Calculations on BaMgPd₂ [R3̄m] with r²SCAN (remark: without LO-TO splitting) yield a highest optical phonon frequency at Γ of 270 1/cm.

Calculations on Mg₂BiN [R3̄m] with LDA yield a cell volume per atom of 17.1 Å^3/atom.

Calculations on ordered HgS₀.₆₂₅Te₀.₃₇₅ [P3m1] with GGA-PBEsol yield a shear modulus (VRH average) of 13.93 GPa, a Young's modulus (Voigt–Reuss–Hill average) of 38.25 GPa, an elastic constant C11 of 69.72 GPa, an elastic constant C12 of 42.74 GPa, an elastic constant C13 of 36.47 GPa and an elastic constant C33 of 79.24 GPa.

With HSE, we obtain for ZnSiN₂ (zinc silicon nitride) [R3m] (under 2.5 GPa) a theoretical E_gap of 2.10 eV.

With r2SCAN+SOC, we obtain for BaCaPbBi [Pmmm] a near-Fermi-level density of states (DOS, window half-width ≈ 0.2 eV) of 0.492 states/eV per atom and an average Fermi velocity of 6.722 10⁵ m/s.

Calculations on Ag₂HgO₄ [I4₁/a] with PET-OMat-S+D3(BJ) (machine-learned potential) (remark: without LO-TO splitting) yield a highest optical phonon frequency at Γ of 588 1/cm.

Calculations on La₃Ti₃Al₂C₂ [Fmmm] with OFR2 yield a near-Fermi-level density of states (DOS, window half-width ≈ 0.4 eV) of 0.880 states/eV per atom.

With GGA-PBEsol, we obtain for Cs₃TlF₄ [R3m] ((0001)-plane biaxial strain: +2%, cell clamped out of plane) (remark: without LO-TO splitting) a highest optical phonon frequency at Γ of 208 1/cm.

Calculations on CdClI [P3m1] with HSE yield a theoretical E_g^dir of 3.051 eV.

With r²SCAN, we obtain for Ti₄Ag [I4/mmm] a cell volume per atom of 17.2 Å^3/atom.

Calculations on AgPdAu₆ [I4/mmm] with PET-MAD-S 1.6 (machine-learned potential) yield a formation energy from the elements of -0.05 eV atom⁻¹.

With r2SCAN+D3(BJ)-ATM, we obtain for La₂YScO₆ [P6̄m2] a static k value of 18.9.

With GGA-PBEsol, we obtain for BaCF [C2/m] ((001) plane strained biaxially by -1.2%) a min. optical phonon freq. at Γ (imag. as negative) of 54.69 1/cm, an ε_∞ (isotropic average) of 3.029 and a polarization-averaged long-wavelength refractive index of 1.740.

With LDA, we obtain for Ba₃PtO₄ [I4/mmm] (remark: doubtful: it includes the strain energy of another functional's geometry) a formation energy from the elements of -2.55 eV atom⁻¹.

With MACE-MPA-0 (machine-learned potential), we obtain for Cs₃TaS₂Se₂ [Fmm2] ((001) plane strained biaxially by -2%) a cell volume per atom of 38.6 Å^3/atom.

With r²SCAN, we obtain for rutile iridium(IV) oxide (+2% axial strain along [110] at fixed cross-section) a room-temperature resistivity of 9.5 μΩ·cm. As measured, unstrained IrO2 (P42/mnm) has a resistivity of 50 μΩ cm (300 K).

With GGA-PBEsol, we obtain for NiTa2O6 [C2/m] a magnetic moment per atom of 0.22 μB/atom.

With PET-OMAD-S (machine-learned potential), we obtain for SrCaZnTe₃ [Cmcm] a formation energy from the elements of -1.22 eV atom⁻¹.

With GGA-PBEsol, we obtain for B3 aluminum monophosphide (ε_[110] = +2%, uniaxial) an energy relative to the unstrained structure of 3.036 meV/atom and a uniaxial stress (tension positive) of 2.355 GPa.

With HSE, we obtain for MgZn₂SSe₂ [Immm] a cell volume per atom of 18.5 Å^3/atom.

Calculations on Rb₂CdZnP₂ [P6̄m2] with GGA-PBEsol yield a min. optical phonon freq. at Γ (imag. as negative) of 49.36 1/cm, an average lattice thermal conductivity at 300 K of 1.060 W m-1 K-1, a κ_L (⊥ c, 300 K) of 1.344 W m-1 K-1, a c-axis lattice thermal conductivity at 300 K of 0.493 W m-1 K-1 and a mean phonon thermal conductivity κ_ph at 300 K, excluding phonon-isotope scattering of 1.066 W m-1 K-1.

Calculations on Cu₂CdSiSeTe₃ [Cm] (ε_[100] = -3%, uniaxial) with HSE yield a cell volume per atom of 26.5 Å^3/atom.

With AM05, we obtain for SrCaSc4O8 [F-43m] an ε_∞ (isotropic average) of 4.119, a polarization-averaged long-wavelength refractive index of 2.030 and an optical birefringence (extraordinary minus ordinary) of 0.000.

Calculations on omega-columbium [P6/mmm] (ε_[11̄00] = +1.5%, uniaxial) with HSE (remark: without LO-TO splitting) yield a highest optical phonon frequency at Γ of 200 1/cm.